DFT results

We ran hybrid DFT (HSE06) on SnGe2C4Si [I-4] and found that its calculated E_gap is 2.4 eV.
We ran hybrid DFT (HSE06) on monoclinic CdHg2S3 (010) [Cc, No. 9] (12.4 Å film) and found that its calculated E_gap is 1.5 eV.